Calculated properties

Within r2SCAN, Ba3Ti3O6(BO3)2 (space group P31m) is found to have a hydrostatic piezoelectric coefficient d_h of 25.3 pC/N, a lowest eigenvalue of the piezoelectric strain tensor d_3jk (field along polar axis 3) of -11.0 pC/N, a maximum shear-mode piezoelectric charge coefficient of 48.1 pC/N and a highest piezoelectric coupling k² for thickness-shear vibration of 28.5 %.